First-principles data

GeO₂/Ge(001), Ge atom (bonded to 4 Ge at 2.43 to 2.48 Å; 3.3 Å from the defect's centre; 5.0 Å into the Ge from the interface) at interstitial H (charge +1; 7.3 Å into the Ge from the interface) in a stack
functional: HSE
remark: one small model of the interface
intrinsic-atomic-orbital (IAO) charge of Ge (ground state): 0.00 e